First-principles data

compound	symmetry	system	theory	γ_surf [J/m^2]
TaCo2B2 (tantalum cobalt boride)	#139	(112) facet, non-spin-polarized	r2SCAN	3.02
MgTa3Ru4	Pmmm	(112) surface	r2SCAN	2.38
AgZn2InSe4	I-42m	(101) surface	r2SCAN+rVV10	0.56
CoAlF5 (cobalt aluminum fluoride)	#71	(130) facet	r2SCAN	0.74